Calculated properties

r²SCAN+rVV10 predicts that MnGeSe4 [P2/m, no. 10] (spins alternating (001) planes) (remark: doubtful: it includes the strain energy of another functional's geometry) has an energy relative to the FM-initialized state of 46.60 meV per Mn atom.